Computed values

## cubic elemental silicon [No. 227], Mo_i at the undissociated 60° dislocation core, Burgers vector 1/2⟨110⟩, line along ⟨110⟩, glide plane (111), core structure: glide set, with a 5/7 ring and its core atoms paired along the line, one defect per 15.4 Å of line
r2SCAN results
nearest-neighbour distance of Mo in the bulk, charge state 0: 2.44 Å
q_Löwdin(Mo), bulk, defect charge 0: 0.10 e
relaxation volume in the bulk, charge state 0: 3.0 Å³